a-InGaZnO (In:Ga:Zn = 1:2:1), O atom (bonded to 1 In and 2 Ga; 3.74 Å from the defect) at interstitial H (charge -1; as H on metal; nearest metals In at 1.7 Å, Ga at 1.8 Å, Ga at 2.5 Å, Zn at 3.1 Å and Ga at 3.4 Å) | HSE06 on r2SCAN geometries (remark: such values missed their lab check; a learned potential made the glass; usually not the lowest form at this charge; includes a lasting rearrangement of the glass) | ¹⁷O quadrupolar coupling constant C_Q 4.03 MHz
amorphous Ga-Zn oxide (Ga:Zn = 5:1), O atom (bonded to 3 Ga; 2.92 Å from the defect) at an O vacancy (charge +2; the missing O was bonded to 2 Ga and 2 Zn; nearest metals Ga at 2.2 Å, Ga at 2.4 Å, Zn at 2.5 Å, Zn at 2.8 Å and Ga at 3.4 Å) | LAK on r2SCAN geometries (remark: such values missed their lab check; a learned potential made the glass) | ¹⁷O quadrupolar coupling constant C_Q 4.79 MHz
a-InGaZnO (In:Ga:Zn = 10:1:1), O atom (bonded to 2 In and 1 Ga at 1.85 to 2.24 Å), pristine, quenched model 5 | r2SCAN with semicore states (remark: such values missed their lab check; a learned potential made the glass) | ¹⁷O quadrupolar coupling constant C_Q -2.93 MHz
a-InGaZnO (In:Ga:Zn = 2:1:1), O atom (bonded to 3 In and 1 Ga; 3.88 Å from the defect) at interstitial H (charge +1; as a hydroxyl; nearest metals In at 2.5 Å, In at 2.5 Å, Ga at 2.5 Å, Ga at 2.5 Å and In at 2.9 Å) | HSE06 on r2SCAN geometries (remark: such values missed their lab check; a learned potential made the glass) | ¹⁷O quadrupolar coupling constant C_Q 1.50 MHz
In-Ga-O in the amorphous phase (In:Ga at. ratio 1:2), O atom (bonded to 3 Ga at 1.87 to 1.92 Å), pristine, quenched model 4 | LAK on r2SCAN geometries (remark: such values missed their lab check; a learned potential made the glass) | ¹⁷O quadrupolar coupling constant C_Q 5.09 MHz
In-Ga-O in the amorphous phase (In:Ga at. ratio 2:1), O atom (neighbours Ga at 1.92 Å (which has 6 O), In at 2.19 Å (5 O), In at 2.22 Å (6 O), In at 2.27 Å (6 O); 3.49 Å from the defect) at an O vacancy holding one H (charge +1; as H on metal; the missing O was bonded to 2 In and 2 Ga; nearest metals In at 1.9 Å, Ga at 2.0 Å, In at 2.1 Å, Ga at 2.9 Å and Ga at 3.6 Å) | HSE06 on r2SCAN geometries (remark: such values missed their lab check; a learned potential made the glass; includes a lasting rearrangement of the glass) | ¹⁷O quadrupolar coupling constant C_Q -1.40 MHz | asymmetry parameter η of the electric field gradient tensor 0.86
In-Zn-O in the amorphous phase (In:Zn at. ratio 1:5), O atom (bonded to 1 In and 3 Zn; to 1 In and 4 Zn without the defect; 3.05 Å from the defect) at interstitial H (charge -1; as H on metal; nearest metals Zn at 1.6 Å, Zn at 1.8 Å, Zn at 2.2 Å, Zn at 3.3 Å and Zn at 3.3 Å) | LAK on r2SCAN geometries (remark: such values missed their lab check; a learned potential made the glass; usually not the lowest form at this charge; includes a lasting rearrangement of the glass; the sign means little, as η is near 1) | ¹⁷O quadrupolar coupling constant C_Q 1.57 MHz
a-InGaZnO (In:Ga:Zn = 2:1:3), O atom (bonded to 2 Ga and 1 Zn; 3.43 Å from the defect) at interstitial H (charge +1; as a hydroxyl; nearest metals Ga at 2.5 Å, In at 2.5 Å, Ga at 2.8 Å, Zn at 2.9 Å and In at 2.9 Å) | HSE06 on r2SCAN geometries (remark: such values missed their lab check; a learned potential made the glass; the sign means little, as η is near 1) | ¹⁷O quadrupolar coupling constant C_Q -4.16 MHz
a-InGaZnO (In:Ga:Zn = 2:3:1), O atom (of a hydroxyl; neighbours Ga at 1.88 Å (which has 4 O), In at 2.15 Å (6 O); H at 0.975 Å; 0.98 Å from the defect) at interstitial H (charge +1; as a hydroxyl; nearest metals Ga at 2.4 Å, Ga at 2.6 Å, In at 2.7 Å, Ga at 2.8 Å and Ga at 3.0 Å) | HSE06 on r2SCAN geometries (remark: such values missed their lab check; a learned potential made the glass; the sign means little, as η is near 1) | ¹⁷O quadrupolar coupling constant C_Q 6.46 MHz | asymmetry parameter η of the electric field gradient tensor 0.84
In-Zn-O in the amorphous phase (In:Zn at. ratio 5:1), O atom (bonded to 3 In and 1 Zn; 3.65 Å from the defect) at an O vacancy (charge +2; the missing O was bonded to 2 In and 1 Zn; nearest metals Zn at 2.3 Å, In at 2.3 Å, In at 2.5 Å, Zn at 3.0 Å and Zn at 3.1 Å) | LAK on r2SCAN geometries (remark: such values missed their lab check; a learned potential made the glass) | ¹⁷O quadrupolar coupling constant C_Q -1.07 MHz
In-Ga-O in the amorphous phase (In:Ga at. ratio 1:5), O atom (bonded to 1 In and 2 Ga; 3.60 Å from the defect) at interstitial H (charge -1; as a hydroxyl; nearest metals Ga at 2.4 Å, Ga at 2.5 Å, In at 2.6 Å, Ga at 3.0 Å and Ga at 3.1 Å) | r²SCAN (remark: such values missed their lab check; a learned potential made the glass; metals trap two of the electrons, and in HSE06 such forms are almost never as stable as charge +1) | ¹⁷O quadrupolar coupling constant C_Q 6.13 MHz | asymmetry parameter η of the electric field gradient tensor 0.39
a-InGaZnO (In:Ga:Zn = 1:1:2), O atom (bonded to 1 In, 1 Ga and 2 Zn; 3.51 Å from the defect) at interstitial H (charge +1; as a hydroxyl; nearest metals Zn at 2.3 Å, Zn at 2.4 Å, Ga at 2.8 Å, Zn at 3.1 Å and Ga at 3.2 Å) | LAK on r2SCAN geometries (remark: such values missed their lab check; a learned potential made the glass) | ¹⁷O quadrupolar coupling constant C_Q 3.78 MHz
Ga-Zn-O in the amorphous phase (Ga:Zn at. ratio 2:1), O atom (bonded to 3 Ga; 3.00 Å from the defect) at an O vacancy (charge 0; the missing O was bonded to 2 Ga and 1 Zn; nearest metals Ga at 1.4 Å, Ga at 1.6 Å, Zn at 2.4 Å, Ga at 3.1 Å and Ga at 3.3 Å) | HSE06 on r2SCAN geometries (remark: such values missed their lab check; a learned potential made the glass) | ¹⁷O quadrupolar coupling constant C_Q 6.73 MHz
a-InGaZnO (In:Ga:Zn = 1:3:2), O atom (bonded to 2 Ga and 1 Zn; 3.50 Å from the defect) at an O vacancy holding two H (charge +2; as one H on metal and a hydroxyl; the missing O was bonded to 1 Ga and 3 Zn; nearest metals Zn at 1.8 Å, Zn at 1.9 Å, Ga at 2.2 Å, Zn at 2.9 Å and Ga at 3.3 Å) | LAK on r2SCAN geometries (remark: such values missed their lab check; a learned potential made the glass) | ¹⁷O quadrupolar coupling constant C_Q -3.94 MHz
a-InGaZnO (In:Ga:Zn = 3:2:1), O atom (bonded to 2 Ga and 1 Zn; 2.86 Å from the defect) at interstitial H (charge -1; as H on metal; nearest metals Zn at 1.7 Å, Zn at 1.8 Å, Ga at 3.1 Å, Zn at 3.1 Å and Ga at 3.2 Å) | LAK on r2SCAN geometries (remark: such values missed their lab check; a learned potential made the glass; usually not the lowest form at this charge) | ¹⁷O quadrupolar coupling constant C_Q 4.75 MHz
In-Zn-O in the amorphous phase (In:Zn at. ratio 2:1), O atom (bonded to 3 In at 2.06 to 2.16 Å), pristine, quenched model 5 | LAK on r2SCAN geometries (remark: such values missed their lab check; a learned potential made the glass) | ¹⁷O quadrupolar coupling constant C_Q 4.93 MHz
Ga-Zn-O in the amorphous phase (Ga:Zn at. ratio 1:1), O atom (bonded to 2 Ga and 1 Zn; 3.21 Å from the defect) at an O vacancy holding one H (charge +1; as H on metal; the missing O was bonded to 1 Ga and 2 Zn; nearest metals Zn at 1.6 Å, Zn at 1.9 Å, Ga at 2.8 Å, Ga at 3.2 Å and Ga at 3.4 Å) | LAK on r2SCAN geometries (remark: such values missed their lab check; a learned potential made the glass; includes a lasting rearrangement of the glass) | ¹⁷O quadrupolar coupling constant C_Q 4.64 MHz
non-crystalline Ga2O3, O atom (bonded to 3 Ga at 1.81 to 2.00 Å), pristine, quenched model 5 | r2SCAN with semicore states (remark: such values missed their lab check; a learned potential made the glass) | ¹⁷O quadrupolar coupling constant C_Q 5.28 MHz
In-Zn-O in the amorphous phase (In:Zn at. ratio 1:2), O atom (bonded to 1 In and 3 Zn at 1.96 to 2.09 Å), pristine, quenched model 4 | LAK on r2SCAN geometries (remark: such values missed their lab check; a learned potential made the glass) | ¹⁷O quadrupolar coupling constant C_Q 1.64 MHz
amorphous InGaZnO4 generated with a cooling rate of 270 K/ps, O atom (bonded to 1 In, 1 Ga and 1 Zn; 2.46 Å from the defect) at an O vacancy with one H 2.3 Å away (charge -1; as H on metal; the missing O was bonded to 2 In and 2 Zn; the metals nearest to the vacant site are Zn at 1.6 Å, In at 1.8 Å, Zn at 1.9 Å, In at 2.3 Å and Ga at 3.4 Å) | LAK on r2SCAN geometries (remark: such values missed their lab check; a learned potential made the glass; it may ionize in a larger cell; metals trap two of the electrons, and in HSE06 such forms are almost never as stable as charge +1; the sign means little, as η is near 1) | ¹⁷O quadrupolar coupling constant C_Q -3.18 MHz
a-InGaZnO (In:Ga:Zn = 5:1:6), O atom (bonded to 2 In and 1 Ga; 3.07 Å from the defect) at an O vacancy (charge 0; the missing O was bonded to 2 In and 2 Zn; nearest metals In at 1.8 Å, In at 1.9 Å, Zn at 2.0 Å, Zn at 2.6 Å and Ga at 3.7 Å) | r²SCAN (remark: such values missed their lab check; a learned potential made the glass) | ¹⁷O quadrupolar coupling constant C_Q 4.62 MHz | asymmetry parameter η of the electric field gradient tensor 0.44
In-Zn-O in the amorphous phase (In:Zn at. ratio 1:1), O atom (bonded to 2 In and 2 Zn; 2.82 Å from the defect) at interstitial H (charge -1; as H on metal; nearest metals Zn at 1.7 Å, Zn at 1.8 Å, Zn at 2.8 Å, Zn at 3.1 Å and In at 3.5 Å) | r²SCAN (remark: such values missed their lab check; a learned potential made the glass; usually not the lowest form at this charge) | ¹⁷O quadrupolar coupling constant C_Q 2.90 MHz | asymmetry parameter η of the electric field gradient tensor 0.28
Ga-Zn-O in the amorphous phase (Ga:Zn at. ratio 1:2), O atom (bonded to 1 Ga and 3 Zn; 2.46 Å from the defect) at an O vacancy (charge 0; the missing O was bonded to 1 Ga and 2 Zn; nearest metals Ga at 1.5 Å, Zn at 1.5 Å, Zn at 1.9 Å, Ga at 3.0 Å and Zn at 3.3 Å) | r²SCAN (remark: such values missed their lab check; a learned potential made the glass) | ¹⁷O quadrupolar coupling constant C_Q -2.98 MHz | asymmetry parameter η of the electric field gradient tensor 0.64
a-InGaZnO (In:Ga:Zn = 1:4:1), O atom (bonded to 2 Ga and 1 Zn; 3.82 Å from the defect) at an O vacancy (charge +2; the missing O was bonded to 1 In, 1 Ga and 1 Zn; nearest metals Ga at 2.4 Å, Zn at 2.6 Å, In at 2.6 Å, Ga at 2.8 Å and Ga at 2.9 Å) | r²SCAN (remark: such values missed their lab check; a learned potential made the glass) | ¹⁷O quadrupolar coupling constant C_Q 5.63 MHz | asymmetry parameter η of the electric field gradient tensor 0.50
In-Ga-O in the amorphous phase (In:Ga at. ratio 1:1), O atom (bonded to 2 In and 2 Ga at 1.93 to 2.20 Å), pristine, quenched model 6 | r2SCAN with semicore states (remark: such values missed their lab check; a learned potential made the glass) | ¹⁷O quadrupolar coupling constant C_Q -2.32 MHz
a-InGaZnO (In:Ga:Zn = 2:1:2), O atom (bonded to 2 In and 1 Ga; 3.64 Å from the defect) at an O vacancy (charge 0; the missing O was bonded to 1 In, 1 Ga and 1 Zn; nearest metals Ga at 1.7 Å, Zn at 1.8 Å, Zn at 2.6 Å, In at 2.9 Å and Ga at 3.7 Å) | HSE06 on r2SCAN geometries (remark: such values missed their lab check; a learned potential made the glass) | ¹⁷O quadrupolar coupling constant C_Q 6.01 MHz
Ga-Zn-O in the amorphous phase (Ga:Zn at. ratio 1:5), O atom (bonded to 2 Ga and 1 Zn; 3.01 Å from the defect) at an O vacancy holding one H (charge -1; as H on metal; the missing O was bonded to 2 Ga and 1 Zn; nearest metals Ga at 1.4 Å, Ga at 1.6 Å, Zn at 1.7 Å, Zn at 3.2 Å and Zn at 3.3 Å) | HSE06 on r2SCAN geometries (remark: such values missed their lab check; a learned potential made the glass; it may ionize in a larger cell; metals trap two of the electrons, and in HSE06 such forms are almost never as stable as charge +1) | ¹⁷O quadrupolar coupling constant C_Q 5.26 MHz
In-Ga-O in the amorphous phase (In:Ga at. ratio 3:1), O atom (neighbours In at 2.06 Å (which has 5 O), In at 2.09 Å (4 O), In at 2.14 Å (6 O); 3.53 Å from the defect) at an O vacancy (charge +2; the missing O was bonded to 3 In; nearest metals In at 2.5 Å, In at 2.6 Å, In at 2.9 Å, Ga at 3.1 Å and In at 3.2 Å) | r²SCAN (remark: such values missed their lab check; a learned potential made the glass; includes a lasting rearrangement of the glass) | ¹⁷O quadrupolar coupling constant C_Q 5.36 MHz | asymmetry parameter η of the electric field gradient tensor 0.45